| formula | space group | case | measured | theory | calculated band gap [eV] |
|---|---|---|---|---|---|
| HfTiO<sub>4</sub> | P2<sub>1</sub>/m, #11 | +2.4% biaxial strain in the (010) plane, other dimensions held | HfTiO4 (orthorhombic, Pbcn): optical gap = 3.42 eV (film, annealed, indirect allowed transition, XPS Hf:Ti 0.38:0.62, optical absorption) | optB88-vdW | 3.2 |
| HfC | P63mc | - | - | GGA-PBEsol | 0.5 |